compound  symmetry  system  functional  remark  result
TlBiO3  Pbcm  -  HSE  doubtful: the step to a band edge, which was taken from another method's bands, may not hold here  theoretical min. direct gap 1.058 eV
Ni1 Pt1 Te2  R3m  under biaxial strain of +2.25% in the (0001) plane  optB88-vdW  -  mean atomic volume 22.5 Å^3/atom
Se6 Sn2 V1  P-3m1  -  GGA-PBE  -  theoretical VBM–CBM gap 0.00 eV
ordered Al0.5Ga0.5N  P3m1  (11-20) plane strained biaxially by -3%, remaining dimensions unchanged  HSE06@PBE  -  theoretical VBM–CBM gap 4.70 eV